Calculated properties

## interstitial H near the interface of amorphous SiO2 on amorphous InGaZnO4 (model 2), 0.4 Å into the amorphous SiO2 from interface 2, bonded to 1 O at charge +1, bonded to 1 Zn at charge -1, Fermi level at the VBM of amorphous InGaZnO4, against H2 molecules
HSE06 hybrid DFT results
remark: one site in one model; the H stays a proton, with its electrons on the stack's own atoms; not checked against measurements
defect formation energy E_f for q = 0: 1.30 eV

## gas-phase reaction MoCl6 → MoCl5 + Cl
a collision-limit estimate on CCSD(T)//PBE0-D3(BJ) results
remark: not checked against measurements
upper limit of log10 k∞ (k∞ in s⁻¹) at 200 °C: 5.6
upper limit of log10 k∞ (k∞ in s⁻¹) at 300 °C: 7.7
upper limit of log10 k∞ (k∞ in s⁻¹) at 400 °C: 9.2

## AlMe2Cl adsorbed on bare Si(100), with buckled dimers (p(2×2)), coverage 0.85 per nm², intact
ωB97M-V//r2SCAN+rVV10 results
remark: the same calculation in r2SCAN+rVV10 missed its lab check; partly dissociated, with a bond stretched by over 18%; counts from the monomer, though the vapour can be largely dimers; at best metastable, as a reacted form is lower in r2SCAN+rVV10
ΔE_ads (negative means binding): -2.07 eV

## amorphous In-Ga-Zn oxide (In:Ga:Zn = 4:2:3), O atom (bonded to 1 In, 1 Ga and 1 Zn; 3.37 Å from the defect) at interstitial H (charge -1; as a hydroxyl; nearest metals Zn at 2.7 Å, Ga at 2.7 Å, Zn at 2.7 Å, In at 2.8 Å and In at 3.0 Å)
r2SCAN meta-GGA results
remark: not checked against measurements; a learned potential made the glass; metals trap two of the electrons, and in HSE06 such forms are almost never as stable as charge +1; includes a lasting rearrangement of the glass; without the cell's charged background, about 0.2 eV higher per unit of positive charge; with the core hole its sign may differ
ΔE_B(O 1s, initial state) with respect to the pristine-film O average: 0.22 eV
initial-state chemical shift of the O 1s XPS binding energy from the same atom's defect-free value: -0.14 eV

## bare W(110), pentakis(dimethylamido)tantalum adsorbed, 1.13 nm² cell
r2SCAN+rVV10 results
remark: the adsorbed molecule has a nearly broken bond
adsorption energy for molecular (undissociated) adsorption, negative if favorable: -2.64 eV

## stack of HfO2 on GaN(0001), interface 2, GaN with N polarity, (000-1) plane, adjoining HfO₂
HSE06 hybrid DFT results
remark: one small model of the interface; this method missed its lab check
valence band offset, E_VBM(GaN) − E_VBM(a-HfO₂): 0.69 eV
conduction band offset (CBO) of amorphous HfO₂ relative to GaN, positive if the amorphous HfO₂ CBM is higher: 1.65 eV

## gaseous ReF4⁻, triplet, anion of: rhenium tetrafluoride
B2GP-PLYP-D3(BJ)//ωB97X-D3(BJ) results
remark: a ground state's spin is unsure
ΔE_elec (quintet − triplet): -0.02 eV

## gaseous Ir(EtCp)(cod)⁺, doublet, cation of: (1,5-cyclooctadiene)(ethylcyclopentadienyl)iridium
ωB97X-D3(BJ) results
shortest center-to-ligand Ir-C distance: 2.162 Å
longest centre–ligand distance r_max(Ir–C): 2.239 Å
EtCp-Ir-cod angle: 164 degrees

## tetragonal P4mm PbZr₀.₅Ti₀.₅O₃(001) ferroelectric capacitor with Cu(001) electrodes under short-circuit boundary conditions, 17 cation planes thick, ending in (Zr,Ti)O2, ordered alloy, fcc Cu strained to fit the film, abrupt single-domain model, planes counted from the interface that the polarization points away from
r2SCAN+rVV10 results
remark: not checked against measurements
electronic density of states D(E_F) in cation layer 7: 4.6e-06 per eV per cation
electronic density of states D(E_F) in cation layer 8: 3e-07 per eV per cation
electronic density of states D(E_F) in cation layer 9: 2.3e-06 per eV per cation
electronic density of states D(E_F) in cation layer 10: 5.6e-07 per eV per cation
electronic density of states D(E_F) in cation layer 11: 3.3e-05 per eV per cation
electronic density of states D(E_F) in cation layer 12: 9e-06 per eV per cation

## gas-phase reaction GeMe3(OMe) → GeMe2(OMe) + Me
PBE0-D3(BJ) results
reaction enthalpy for bond cleavage at 298 K: 325.2 kJ mol⁻¹
entropy change of the reaction at 298 K and 1 bar: 168 J/(mol K)

## V2N [P-31m], dissolved Cu, rich limits set by the pure elements or spontaneous vacancies, ignoring other compounds
r2SCAN meta-GGA results
remark: not checked against measurements
V-rich equilibrium activation enthalpy of interstitial diffusion, with its most stable site as the zero of energy: 3.31 eV
N-rich equilibrium activation enthalpy of interstitial diffusion, with its most stable site as the zero of energy: 4.96 eV

## gas-phase reaction In(OSiMe3)3 → In(OSiMe3)2 + OSiMe3
a collision-limit estimate on PBE0-D3(BJ) results
remark: not checked against measurements
upper limit of log10 k∞ (k∞ in s⁻¹) at 200 °C: -18.0
upper limit of log10 k∞ (k∞ in s⁻¹) at 300 °C: -11.2
upper limit of log10 k∞ (k∞ in s⁻¹) at 400 °C: -6.4

## amorphous Si₃N₄ film surface with NH₂ and NH site densities of 4.3 and 4.3 nm⁻², respectively, MoCl5 adsorbed on a full inhibitor layer of trichloro(propyl)silane (bound by Si(nPr)Cl3 + H* → SiC3H7Cl2* + HCl; 2.6 per nm²), 1.16 nm² slab cell, gas phase at 10 Pa
transition-state theory on rev-vdW-DF2//r2SCAN+rVV10 results
remark: not checked against measurements; one patch of a glass that a learned potential made; the slab has a lower form; with estimated vibrations
log10 θ_eq of the intact molecule at 400 °C, neglecting reactions: -8.5

## CH₃O adsorbed on Mo(110), periodic surface cell of 1.12 square nanometres
RPBE//rev-vdW-DF2 results
average formation energy ΔE_form per adsorbed species at 0.9 adsorbates/nm², with gaseous CH₄, H₂O and H₂ as references: 0.30 eV
average formation energy ΔE_form per adsorbed species at 3.6 adsorbates/nm², with gaseous CH₄, H₂O and H₂ as references: 0.32 eV
average formation energy ΔE_form per adsorbed species at 5.3 adsorbates/nm², with gaseous CH₄, H₂O and H₂ as references: 0.43 eV
average formation energy ΔE_form per adsorbed species at 7.1 adsorbates/nm², with gaseous CH₄, H₂O and H₂ as references: 0.66 eV
average formation energy ΔE_form per adsorbed species at 8.9 adsorbates/nm², with gaseous CH₄, H₂O and H₂ as references: 0.88 eV
average formation energy ΔE_form per adsorbed species at 10.7 adsorbates/nm², with gaseous CH₄, H₂O and H₂ as references: 1.19 eV

## a-In–Ga–Zn–O with cation ratio In:Ga:Zn = 1:2:1, O atom (neighbours Ga at 1.88 Å (which has 4 O), Zn at 2.03 Å (4 O), Zn at 2.05 Å (4 O); 3.58 Å from the defect) at an O vacancy (charge +2; the missing O was bonded to 1 In and 2 Ga; nearest metals In at 1.8 Å, Ga at 2.1 Å, Ga at 2.9 Å, Zn at 3.2 Å and Ga at 3.3 Å), broadening width 1 eV, energies corrected to reproduce the experimental peak in ZnO
r2SCAN with half a core hole results
remark: not checked against measurements; a learned potential made the glass
O K-edge absorption cross section at the 1st of 3 peaks: 1.61 Mb
O K-edge XAS peak cross-section (peak 2 of 3): 0.94 Mb
σ_abs at the 3rd of 3 O K-edge peaks: 0.58 Mb

## amorphous phase of InGaZnO₄ (270 K/ps quench), O atom (bonded to 2 In and 1 Ga; 3.19 Å from the defect) at an O vacancy (charge 0; the missing O was bonded to 2 In and 1 Ga; nearest metals In at 1.7 Å, In at 2.1 Å, Ga at 2.4 Å, Ga at 3.1 Å and Ga at 3.4 Å)
HSE06 on r2SCAN geometries results
remark: such values missed their lab check; a learned potential made the glass; the structure isn't a minimum in HSE06
¹⁷O NMR quadrupolar coupling parameter C_Q: 6.17 MHz